Calculated properties

Ba2SnPbO6 (#225) | MACE-MPA-0 (machine-learned potential) (remark: doubtful: the cell and its end members may not have kept one structure) | energy relative to the composition-weighted average of BaSnO3 and BaPbO3 in their Pm-3m forms: 3.872 meV atom⁻¹